First-principles data

formula	space group	system	method	remark	result
Sc4CP2	Pbam	(010) surface, 10.3 Å film	HSE	-	electronic density of states near the Fermi level (within about 0.2 eV) 0.630 states/eV per atom
Ta4Rh5(100) surface	I4/mmm	thickness t = 16.8 Å	HISS	-	electronic density of states near the Fermi level (within about 0.2 eV) 0.540 states/eV per atom
Sc3Cu4Si2	P-62m	-	WC	-	electronic density of states near the Fermi level (within about 0.2 eV) 0.552 states/eV per atom
TaNbW2	P4/mmm	(110) surface, 11.3 Å film	vdW-DF3-opt1	-	electronic density of states near the Fermi level (within about 0.2 eV) 0.802 states/eV per atom
RhCoZnAl(110) surface	F-43m	thickness t = 6.2 Å	r²SCAN	doubtful	electronic density of states near the Fermi level (within about 0.2 eV) 0.447 states/eV per atom; spin polarization P close to the Fermi level -14.56 %
Hf2TiC2(001) surface	C2/m	thickness t = 17.6 Å	BEEF-vdW	-	electronic density of states near the Fermi level (within about 0.2 eV) 0.473 states/eV per atom
YMn2PN(100) surface	Cmcm	thickness t = 3.6 Å	r2SCAN+rVV10	doubtful	electronic density of states near the Fermi level (within about 0.2 eV) 0.328 states/eV per atom
CmO2	Fm-3m	(110) surface, 9.5 Å film	r²SCAN	doubtful	electronic density of states near the Fermi level (within about 0.2 eV) 0.587 states/eV per atom; spin polarization P close to the Fermi level 100 %